DFT-LDA gives Ge₃Si₇ [#8] (under biaxial strain of +2% in the (100) plane, other dimensions fixed) a directional harmonic mean hole mass ⟨1/m_h*⟩⁻¹ of 0.153 m₀. PBE0 predicts that Cd₂SSe [#156] ((0001) in-plane biaxial strain of -2.4%) has a theoretical VBM–CBM gap of 2.0 eV. LAK gives NbV [Cmmm] (+1.2% biaxial strain in the (010) plane) a density of states within about 0.2 eV of the Fermi energy of 1.607 states/eV per atom, a mean carrier speed at the Fermi energy of 3.858 10⁵ m/s, a strain energy of 3.643 meV per atom and an average in-plane stress (σ_xx + σ_yy)/2 (tensile > 0) of 2.667 GPa. DFT-LDA predicts that La₂ScAlO₆ [#12] ((100) in-plane biaxial strain of +3%) has an electron band mass of 0.88 m₀. WC gives a 2D sheet of Nb₂MoS₅Se (remark: doubtful: the gap is so narrow that the bands may be crossed or inverted) a theoretical lowest direct bandgap of 0.205 eV. PBE+D3(BJ) gives HfPtS₄ [#10] ((100) in-plane biaxial strain of +1%) a theoretical VBM–CBM gap of 0.6 eV. DFT (PBEsol) gives tau-MnAl a density of states within about 0.2 eV of the Fermi energy of 0.538 states/eV per atom, a mean carrier speed at the Fermi energy of 4.671 10⁵ m/s, a spin polarization near E_F of -39.24 %, a shear modulus (VRH average) of 89.62 GPa, a VRH Young's modulus of 223.5 GPa and a stiffness matrix element C11 of 309.6 GPa. DFT (PBE) gives Mn₄ZnO₈ [#12] ((001) in-plane biaxial strain of +1.6%) a d_max from O to its first coordination shell of 2.199 Å and a lattice strain perpendicular to the (001) planes of -1.186 %.